DFT results

According to PBEsol+D3(BJ), triclinic Sb₆S₂Se₃Te₄ [P1, #1] has a theoretical gap between filled and empty levels of 0.137 eV. At the GAM level, neutral antisite tellurium on the copper sublattice in orthorhombic CaScCuS₂Te [Cmcm, #63] (supercell size: 36 atoms) shows a theoretical gap between filled and empty levels of 0.000 eV. At the DFT-PBEsol level, a neutral fluorine interstitial defect in triclinic H₂CuSeO₅ [P1̄, #2] (supercell size: 36 atoms) shows a theoretical gap between filled and empty levels of 0.187 eV. According to CAM-B3LYP, a neutral O vacancy (site 1 of 4) in Na2SVO4F3 [P-1] (44-atom cell) has a theoretical gap between filled and empty levels of 6.804 eV, a net spin moment of the cell of 8 μB and a largest spin moment on one atom of 1.639 μB. At the GW (G0W0@r2SCAN) level, a germanium-on-oxygen substitution (site 5 of 5) in beta-V₂O₅ (1 out of 20) shows a theoretical gap between filled and empty levels of 0.782 eV. According to DFT-HSE06, a silicon-on-antimony substitution in a sheet of SbSe₂ (1 out of 12) has a theoretical gap between filled and empty levels of 0.000 eV. According to RS-DDH, Ti substituting for Al (site 1 of 2) in InYAl2N4 [P3m1] (under +3% of biaxial strain in the (0001) plane (on the ordered crystal's own axes), 1 in 8) has a theoretical gap between filled and empty levels of 0.000 eV. At the B3PW91 level, a tungsten-on-ruthenium substitution in FeSi-type RuSi [P2₁3, #198] (1 out of 16) (remark: doubtful) shows a theoretical gap between filled and empty levels of 0.000 eV, a net spin moment of the cell of 0.500 μB and a largest spin moment on one atom of 0.191 μB.